Crystal & Symmetry & System & Theory & Remark & Substitution energy E$_{sub}$ [eV] \\
\hline
RuScK$_2$O$_6$ & Fm$\bar{3}$m & Lu$_{Sc}$, 1 in every 4 substituted & r2SCAN+SOC & - & 0.0 \\
TaMoRu3Pt3 & P-6m2 & Ag substituting for Ru, 1 in 9 & optB86b-vdW & doubtful: it includes the strain energy of another functional's geometry & 1.0 \\
Heusler LiNi2Ge & Fm-3m & Pt substituting for Ni, 1 in 16 & PET-OMat-S (machine-learned potential) & - & -0.3 \\
pyroxene-type GaBiO$_3$ & - & Zr$_{Bi}$, 1 in every 8 substituted & r2SCAN meta-GGA & - & -4.4 \\
PdRuAs & F$\bar{4}$3m & Ge$_{As}$, 1 in every 16 substituted & r2SCAN meta-GGA & - & 0.1 \\
gamma-InSe & R3m & Be substituting for In (site 1 of 2), 1 in 14 & rVV10 & - & 0.5 \\
TiZrHf$_2$Se$_8$ & P1 & Cl$_{Se}$ (site 4 of 8), 1 in every 16 substituted & rev-vdW-DF2 & - & -0.7 \\
Ti$_2$N & P$\bar{3}$m1 & O$_{N}$, 1 in every 9 substituted & r2SCAN+D3(BJ)-ATM & - & -1.7 \\
Ga3AlN3P & Pm & As substituting for N (site 1 of 3), 1 in 12 & SevenNet-0 (machine-learned potential) & - & 2.2 \\
Mo$_4$C$_3$Si & Pmm2 & Ga$_{Si}$, 1 in every 4 substituted & DFT (PBEsol) & - & 1.6 \\
MAX-phase GaMo$_2$C & - & Br$_{C}$, 1 in every 8 substituted & HSE06 hybrid DFT & - & 4.4 \\
In$_6$NP$_3$As$_2$ & Pm & Ge$_{In}$ (site 2 of 6), 1 in every 12 substituted & DFT-LDA & doubtful: it includes the strain energy of another functional's geometry & 0.3 \\